Calculated properties

Compound  Space group  Method  Average DOS within approximately ±0.4 eV of the Fermi level [states/eV per atom]  Mixing energy relative to HfZr₃N₄ and HfZr₃C₄ in the Cmmm structure [meV per atom]
HfZr₃C₂N₂  Cmmm  optB88-vdW  0.253  -47.06